* N substituting for O near the a-Al₂O₃/a-InGa₃Zn₂O₈ interface, 0.2 Å into the amorphous InGa3Zn2O8 from interface 1, at a site bonded to 1 Al + 1 Ga + 1 Zn: HSE06 hybrid DFT (remark: one site in one model; the glass itself may hold the carrier; a nearby site is lower; a lower state of another sort isn't counted; includes a wider rearrangement of the stack; not converged with the cell's size; an unsure charge correction; its depth differs with its charge; this method missed its lab check; includes rebonding) unrelaxed trap level (+5 → +4, initial-state geometry) above the valence band top of amorphous InGa₃Zn₂O₈ 2.26 eV, E_rel (q: +5 → +4, after the vertical transition) 1.70 eV, mass-weighted structural difference between the equilibrium geometries in charge states +5 and +4 6.2 amu^½ Å